| formula | space group | system | theory | remark | result |
|---|---|---|---|---|---|
| ZrCo₂Si₂ | #69 | - | LDA | - | electronic DOS in a window of about ±0.4 eV centered on the Fermi energy 0.575 states/eV per atom |
| NbW2MoS8 | P3m1 | neutral S vacancy (site 3 of 8), 36-atom cell | PBE+D3(BJ) | doubtful | electronic DOS in a window of about ±0.4 eV centered on the Fermi energy 0.210 states/eV per atom |
| Ag₂Ni | #69 | - | PBE | doubtful | electronic DOS in a window of about ±0.4 eV centered on the Fermi energy 0.769 states/eV per atom |
| CsCl-type ZnAu | - | neutral missing Zn atom, 32-atom cell | PBEsol | - | electronic DOS in a window of about ±0.4 eV centered on the Fermi energy 0.247 states/eV per atom |
| α-zirconium monosilicide | - | neutral Si self-interstitial, 32-atom cell | r2SCAN | - | electronic DOS in a window of about ±0.4 eV centered on the Fermi energy 0.324 states/eV per atom |
| CdNiTi | #189 | Au on the Ni site (next to 3 Cd, 2 Ni and 6 Ti), 16.7% Au | PBE | - | electronic DOS in a window of about ±0.4 eV centered on the Fermi energy 0.886 states/eV per atom |
| hcp Rh | P63/mmc | - | PBE | - | electronic DOS in a window of about ±0.4 eV centered on the Fermi energy 1.717 states/eV per atom |
| Mo₃TiS₈ | #187 | - | PBE+D3(BJ) | - | electronic DOS in a window of about ±0.4 eV centered on the Fermi energy 0.136 states/eV per atom |
| Sn₃Ge₃P₅N₃ | #174 | - | PBEsol | - | electronic DOS in a window of about ±0.4 eV centered on the Fermi energy 0.245 states/eV per atom; max. Γ phonon freq. (computed cell) 565.4 1/cm |
| tellurium | #221 | - | PBE | - | electronic DOS in a window of about ±0.4 eV centered on the Fermi energy 0.587 states/eV per atom |
| In₃ZrHf₂C₆ | #10 | - | PBEsol | - | electronic DOS in a window of about ±0.4 eV centered on the Fermi energy 0.434 states/eV per atom; enthalpy of mixing ΔH_mix from the P2/m end members ZrInC₂ and HfInC₂ -2.949 meV/atom |
| Ge5C | P-62m | As substituting for C, 25% As | LDA | doubtful | electronic DOS in a window of about ±0.4 eV centered on the Fermi energy 0.171 states/eV per atom |
| ordered Ge₀.₅Si₂Sn₀.₅C₂ | #8 | N on the C site (site 1 of 4), 1 in 12 | PBE | - | electronic DOS in a window of about ±0.4 eV centered on the Fermi energy 0.170 states/eV per atom |
| ordered Ta₀.₇₅Nb₀.₂₅S₂ | #12 | - | PBE+SOC | - | electronic DOS in a window of about ±0.4 eV centered on the Fermi energy 0.456 states/eV per atom |
| bct Sn | I4/mmm | As substituting for Sn, 1 in 32 | r2SCAN | - | electronic DOS in a window of about ±0.4 eV centered on the Fermi energy 0.448 states/eV per atom |
| Zr3CN2 | P-3m1 | Hf substituting for Zr (next to 3 C and 3 N), 1 in 12 | PBEsol | - | electronic DOS in a window of about ±0.4 eV centered on the Fermi energy 0.301 states/eV per atom |
| PtRuNa₄Sb₄ | #2 | neutral missing Sb atom, 30-atom cell | BLYP | - | electronic DOS in a window of about ±0.4 eV centered on the Fermi energy 0.505 states/eV per atom |
| C40 VSi2 | P6222 | - | PBEsol | - | electronic DOS in a window of about ±0.4 eV centered on the Fermi energy 0.468 states/eV per atom |
| Rh₂Y | #227 | neutral B at an interstitial site, 24-atom cell | PBEsol | - | electronic DOS in a window of about ±0.4 eV centered on the Fermi energy 0.711 states/eV per atom |
| Mn2AlB2 MAB phase | Cmmm | Pb substituting for Al, 10% Pb | PBEsol | - | electronic DOS in a window of about ±0.4 eV centered on the Fermi energy 0.603 states/eV per atom; spin polarisation in the vicinity of the Fermi level 12.04 %; net spin magnetization integrated over the cell 7.3 Bohr magnetons; maximum spin magnetic moment on a single atom 0.459 Bohr magnetons |
| Nb₃WTa₂C₃N₃ | #157 | - | PBEsol | - | electronic DOS in a window of about ±0.4 eV centered on the Fermi energy 0.355 states/eV per atom |
| 1T-titanium diselenide | #164 | neutral missing Se atom, 27-atom cell | LDA | - | electronic DOS in a window of about ±0.4 eV centered on the Fermi energy 0.410 states/eV per atom |
| MoCoSi | F-43m | Nb substituting for Mo, 1 in 8 | PBEsol | doubtful | electronic DOS in a window of about ±0.4 eV centered on the Fermi energy 0.949 states/eV per atom; spin polarisation in the vicinity of the Fermi level 21.50 % |
| ordered Ta₀.₅Nb₀.₅SSe | #187 | Sb on the Nb site, 1 in 4 | LDA | - | electronic DOS in a window of about ±0.4 eV centered on the Fermi energy 0.541 states/eV per atom |
| AlGaNAs | #156 | S on the As site, 25% S | r2SCAN | - | electronic DOS in a window of about ±0.4 eV centered on the Fermi energy 0.154 states/eV per atom |
| Al₃Rh₂Ir | #12 | Sn on the Al site (next to 2 Ir and 6 Rh), 1 in 12 | PBE | - | electronic DOS in a window of about ±0.4 eV centered on the Fermi energy 0.357 states/eV per atom |
| Co₂RhAl | #47 | Ag on the Rh site, 25% Ag | PBEsol | - | electronic DOS in a window of about ±0.4 eV centered on the Fermi energy 1.298 states/eV per atom; spin polarisation in the vicinity of the Fermi level -44.92 %; net spin magnetization integrated over the cell 10.19 Bohr magnetons; maximum spin magnetic moment on a single atom 1.129 Bohr magnetons |
| Al₈YLa₃ | #115 | - | PBE | - | electronic DOS in a window of about ±0.4 eV centered on the Fermi energy 0.575 states/eV per atom; enthalpy of mixing ΔH_mix from the Fd3̄m end members YAl₂ and LaAl₂ 11.09 meV/atom |
| ordered Al₀.₅In₀.₅P₀.₂₅As₀.₅Sb₀.₂₅ | #65 | - | r2SCAN | - | electronic DOS in a window of about ±0.4 eV centered on the Fermi energy 0.394 states/eV per atom |
| CuZnY₂ | #225 | - | LDA | - | electronic DOS in a window of about ±0.4 eV centered on the Fermi energy 0.874 states/eV per atom |
| nickel monoaluminide | #123 | under -1% of biaxial strain in the (001) plane | r2SCAN | - | electronic DOS in a window of about ±0.4 eV centered on the Fermi energy 0.428 states/eV per atom |
| aurostibite (gold diantimonide) | - | neutral missing Sb atom, 24-atom cell | PBEsol | - | electronic DOS in a window of about ±0.4 eV centered on the Fermi energy 0.476 states/eV per atom |